Calculated properties

compound	symmetry	functional	volume per atom [Å^3/atom]
rhombohedral CrKSeS	R3m	r2SCAN	21.9
orthorhombic NaH2I3	Cmc2_1	r2SCAN+rVV10	30.9
trigonal IrLiTeO6	P-31c	r2SCAN	11.7
tetragonal Ta5B2P	I4/mcm	r2SCAN	13.6
RaSr2Bi2	P-3m1	r2SCAN+rVV10	45.7
triclinic C16H15NO4S	P-1	r2SCAN+rVV10	9.4
monoclinic Mn2Sc2Ge2C	C2/m	r2SCAN	15.3
orthorhombic Al2Fr2As2O7	Imm2	r2SCAN	19.3